Computed values

transition-state theory on HSE06-D3(BJ)//r²SCAN+rVV10 run on (10-10) α-quartz SiO2 bearing 7.6 vicinal OH groups per nm², etch step (*O)2SiF2 + HF(g) + NH3(g) → (*O)SiF3 + *OH + NH3(g) (HF breaking the Si-O back bond, with NH3 as the proton's relay; once the site has reacted with 1 HF), supercell cross-section 1.31 nm² (remark: r2SCAN+rVV10 missed its lab check on barriers; a lower path may exist; a proton is already shared or passed in the adsorbed state; the products lie above the transition state) finished: log10 of the rate constant of crossing the barrier in s⁻¹ (from the adsorbed state, 25 °C) = -5.9, log10 of the rate constant of crossing the barrier in s⁻¹ (from the adsorbed state, 250 °C) = 2.3, log10 of the rate constant of crossing the barrier in s⁻¹ (from the adsorbed state, 600 °C) = 6.7